Computed values

elemental silicon, interstitial Au (Au_i), charge 0, spin 1/2, about Td symmetry, nucleus: Si with 4 Si at 2.35 to 2.36 Å, 4.55 Å from the atom with the most spin, mean of 12 alike; PBEsol on HSE06 geometries (remark: this charge is never the stable one; probably depends on the cell's size; the isotropic part lacks core polarization); isotropic HFCC of ²⁹Si -1.07 MHz; A_dip(²⁹Si) (A∥ = A_iso + 2A_dip) -0.76 MHz